DFT results

1. MgBaLi2N2 in #115: r2SCAN cell volume per atom 15.3 Å^3/atom
2. Ir2USi2 in #139: r2SCAN formation enthalpy -0.98 eV atom⁻¹
3. cubic arsenic trioxide: HSE06 theoretical energy band gap 5.40 eV; vs measured: band gap 4.0 eV (senarmontite type)
4. CrNaOF2 in #15: r2SCAN formation enthalpy -2.67 eV atom⁻¹